Computed values

crystal & case & method & remark & quadrupole coupling C_Q of ⁷¹Ga [MHz] & field-gradient asymmetry η \\
\hline
InGaZnO$_4$ with an amorphous structure & Ga atom (neighbours O at 1.90, 1.90, 1.91 and 1.96 Å; H at 1.90 Å; nearest metal Ga at 3.10 Å; 1.9 Å from the defect) at an O vacancy holding one H (charge +1; as H on metal; the missing O was bonded to 1 In and 2 Ga; nearest metals Ga at 1.9 Å, Ga at 2.1 Å, In at 2.3 Å, Zn at 2.8 Å and Zn at 3.1 Å) & HSE06 on r2SCAN geometries & such values missed their lab check; a learned potential made the glass; includes a lasting rearrangement of the glass & 12.3 & 0.64 \\